Computed values

According to HSE, Zr2Co2Ag (space group Immm) (-0.75% biaxial strain in the (001) plane) (remark: doubtful: it relaxed to a cell whose proportions differ from the given one's by over 8%) has a density of states within about 0.2 eV of the Fermi level of 0.527 states/eV per atom, a spin polarisation near the Fermi level of -5.53 %, a largest spin moment on one atom of 1.702 μB, an energy relative to the unstrained cell of 1.030 meV/atom and a mean in-plane stress, positive in tension of -1.280 GPa. According to AM05, PtNiGe2Si2 (space group R-3m) (+2.4% uniaxial strain along [0001]) has a density of states within about 0.2 eV of the Fermi level of 0.349 states/eV per atom. According to BLYP, Co2SiGe2 (space group P-3m1) has a density of states within about 0.2 eV of the Fermi level of 0.603 states/eV per atom. According to LDA, NiAs-type NbS (space group P63/mmc) ((10-10) in-plane biaxial strain of -1.5%) has a density of states within about 0.2 eV of the Fermi level of 0.608 states/eV per atom, a mean Fermi velocity of 5.427 10⁵ m/s, an energy relative to the unstrained cell of 6.534 meV/atom and a mean in-plane stress, positive in tension of -4.829 GPa. According to r2SCAN-L, LaAg2GeSi (space group I4mm) has a density of states within about 0.2 eV of the Fermi level of 0.258 states/eV per atom. At the mBEEF level, ScPtCo2 (space group P4/mmm) (pressurized to 10 GPa) shows a density of states within about 0.2 eV of the Fermi level of 0.393 states/eV per atom, a mean Fermi velocity of 3.890 10⁵ m/s, a spin polarisation near the Fermi level of -74.60 % and a largest spin moment on one atom of 1.579 μB. According to LDA, Mn3Sn2Al (space group Cmmm) (remark: not the ground state) has a density of states within about 0.2 eV of the Fermi level of 0.864 states/eV per atom, a spin polarisation near the Fermi level of -9.02 % and a largest spin moment on one atom of 2.999 μB. According to GGA-PBEsol, Y2ZnAl (space group P4/mmm) has a density of states within about 0.2 eV of the Fermi level of 0.597 states/eV per atom, a mean Fermi velocity of 3.496 10⁵ m/s, a shear modulus (Hill average) of 41.20 GPa, a Young's modulus (Hill average) of 102.8 GPa, a Drude plasma energy (mean over directions) of 3.326 eV and a Drude plasma energy (in the basal plane) of 3.417 eV. According to vdW-DF, CaPdCuZn (space group R3m) has a density of states within about 0.2 eV of the Fermi level of 0.397 states/eV per atom and a mean Fermi velocity of 8.099 10⁵ m/s. According to GGA-PBEsol, VCr3B2 (space group Fmm2) (+1.6% uniaxial strain along [001], other dimensions held) has a density of states within about 0.2 eV of the Fermi level of 0.832 states/eV per atom, an energy relative to the unstrained cell of 3.938 meV/atom and a uniaxial stress, positive in tension of 8.275 GPa. According to GGA-PBEsol, ScHfSnN (space group P-3m1) has a density of states within about 0.2 eV of the Fermi level of 0.314 states/eV per atom, a shear modulus (Hill average) of 87.35 GPa, a Young's modulus (Hill average) of 216.8 GPa, an elastic constant C11 of 254.7 GPa, an elastic constant C12 of 81.30 GPa and an elastic constant C13 of 81.67 GPa. According to WC, TaAgAl2 (space group P4/mmm) has a density of states within about 0.2 eV of the Fermi level of 0.295 states/eV per atom and a mean Fermi velocity of 5.690 10⁵ m/s. At the HSE level, Ni2CoIn3 (space group Cmmm) (with the lattice vectors of Ni2AuIn3) shows a density of states within about 0.2 eV of the Fermi level of 0.331 states/eV per atom, a spin polarisation near the Fermi level of -19.35 % and a largest spin moment on one atom of 1.923 μB. At the rMS-RPBEl level, ScZr3 (space group Pmm2) (remark: doubtful: the average over energy may be far from the value at the Fermi level itself, and can even change the other way) shows a density of states within about 0.2 eV of the Fermi level of 0.899 states/eV per atom and a mean Fermi velocity of 2.537 10⁵ m/s. According to r²SCAN, RuRh2Zn (space group P4/mmm) has a density of states within about 0.2 eV of the Fermi level of 0.631 states/eV per atom, a mean Fermi velocity of 4.700 10⁵ m/s, a Drude plasma energy (mean over directions) of 5.903 eV, a Drude plasma energy (in the basal plane) of 6.410 eV, a Drude plasma energy (along c) of 4.728 eV and a resistivity times mean free path, ρλ (mean over directions) of 8.424 10⁻¹⁶ Ω m². At the r²SCAN level, FeIr2Rh (space group I-4m2) (pressurized to 6 GPa) shows a density of states within about 0.2 eV of the Fermi level of 0.693 states/eV per atom, a mean Fermi velocity of 4.078 10⁵ m/s, a spin polarisation near the Fermi level of 8.14 % and a largest spin moment on one atom of 3.219 μB.